{"compound": "rhombohedral CsHf3N4", "space_group": "R-3m", "method": "r2SCAN", "ρ [g cm⁻³]": 10.51, "formation energy ΔEcp relative to the most competing phases [meV atom⁻¹]": 88, "cohesive energy of the solid [eV/atom]": 6.42, "density of states at the Fermi energy [per eV per atom]": 0.18}
{"compound": "monoclinic NiAlF7", "space_group": "P21/c", "method": "r2SCAN", "volume [Å^3/atom]": 11}
{"compound": "C-type Lu2Si2O7", "system": "neutral V_Si, Si-rich", "method": "r2SCAN", "formation enthalpy [eV]": 14.1}
{"compound": "orthorhombic TlScO3", "space_group": "Ibca", "system": "(1 1 1) surface", "method": "r2SCAN", "ionisation energy [eV]": 6.2}
{"compound": "orthorhombic TaCoNi2", "space_group": "Pmmn", "system": "(0 1 0) surface", "method": "r2SCAN", "surface energy σ [J m-2]": 2.6}
{"compound": "hexagonal Ho2Ac(OH)9", "space_group": "P63/m", "method": "r2SCAN", "formation enthalpy [eV/atom]": -2.1}
{"compound": "tetragonal Co3Ni4ZnGa4", "space_group": "P4/mmm", "method": "r2SCAN", "formation enthalpy [eV/atom]": -0.3}
{"compound": "monoclinic Tl2Ge7S8", "space_group": "P21/c", "method": "HSE06", "theoretical band gap Eg [eV]": 1.4}